Computed values

Calculations on GeSe(100) on top of BaSiO3(001) with r2SCAN+rVV10 with HSE06 band edges yield a valence band step from BaSiO3 to GeSe of 2.96 eV and a conduction band step from BaSiO3 to GeSe of -2.16 eV. Calculations on Cu2HgSiS4(010) on top of Ag3AsS4(010) with r2SCAN+rVV10 with HSE06 band edges yield a valence band step from Ag3AsS4 to Cu2HgSiS4 of 0.17 eV and a conduction band step from Ag3AsS4 to Cu2HgSiS4 of 0.22 eV. With r2SCAN+rVV10 with HSE06 band edges, we obtain for CuGaTe2(103) on top of CuAlTe2(103), lattice match 2 (remark: not checked against measurements) a valence band step from CuAlTe2 to CuGaTe2 of 0.29 eV and a conduction band step from CuAlTe2 to CuGaTe2 of -0.62 eV. Calculations on MgCl2(0001) on top of ZnSe(110) with r2SCAN+rVV10 with HSE06 band edges yield a valence band step from ZnSe to MgCl2 of -2.82 eV and a conduction band step from ZnSe to MgCl2 of 1.84 eV.